Simulation summary

We ran dielectric-dependent PBE0 on Al0.7Zn0.3O1.35 on a 4H-SiC substrate (remark: a learned potential made the glass) and found that its computed insulator gap is 6.051 eV. When K on H-terminated diamond(110) is calculated with r²SCAN with HSE06 band edges (remark: this method failed its lab check), the electron barrier is 3.40 eV and the hole barrier is 1.90 eV. We ran r2SCAN meta-GGA on the Y3Ge5/GaN (0001) metal-semiconductor junction and found that its interface energy is 0.98 J/m². When the Ni5Ga3/Si (110) metal-semiconductor junction is calculated with r2SCAN meta-GGA, the interface energy is 0.18 J/m². When the junction between AlAs1−xSbx (x = 0.3125) and AlAs on a (001) AlAs0.6875Sb0.3125 substrate is calculated with HSE06 + spin-orbit coupling, the electron barrier from the first layer into the second is -0.192 eV, the hole barrier from the first layer into the second is 0.334 eV, the computed first layer's gap is 1.599 eV and the computed second layer's gap is 1.741 eV. We ran r²SCAN+rVV10 on bilayer ZrCl2 (remark: this method failed a lab check: normal stiffness) and found that its normal stiffness is 58.7 GPa/nm. When NaYS2 (0001) on a SrMg2Bi2 (0001) substrate is calculated with r²SCAN+rVV10 with HSE06 band edges, the valence offset (film less substrate) is -2.97 eV and the conduction offset (film less substrate) is -0.35 eV. When crystalline Mo3Nb on amorphous HfO2 with 7 O/nm² between them is calculated with r2SCAN meta-GGA (remark: a learned potential made the glass), the work function of the parted electrode is 5.509 eV and the unrelaxed work of separation is 3.051 J/m². When the CuTe/F-terminated diamond (111) metal-semiconductor junction is calculated with r2SCAN meta-GGA, the interface energy is -5.22 J/m². We ran r²SCAN with HSE06 band edges on TiRh3 on 3C-SiC(110) (remark: this method failed its lab check) and found that its electron barrier is 0.76 eV and its hole barrier is 1.46 eV. We ran r²SCAN+rVV10 on I4/mmm In(110) on P63/mcm Ti5Si3(10-10) and found that its work of separation is 2.67 J/m², its shortest distance across is 2.69 Å and its contact potential is 0.47 eV. We ran r2SCAN meta-GGA on SiO2(amorphous)/HfO2(largely crystalline) with a layer of 50% B–50% V mixed oxide (remark: a learned potential made the glass) and found that its threshold shift is -0.164 V, its added thickness is 2.931 Å and its energy per cation from its crystalline oxide is -0.041 eV.